DFT results

Crystal; System; Functional; Remark; E_B(Ir 4f7/2) (E_F = 0, calibrated to one experimental line) [eV]; Iridium 4f7/2 core-electron binding energy shift (ΔCEBE) from the same level in the substrate [eV]
bare Ir(111); "surface Ir atom (bonded to 9 Ir, and to N of the adsorbate; 0.2 Å above the adsorbate-free surface's top heavy atom) beside reacted N2O (split into N2 (on Ir) and O (on Ir)), coverage 0.98 per nm²"; PBEsol ΔSCF on r2SCAN+rVV10 geometries; other products may be lower; 60.88; 0.07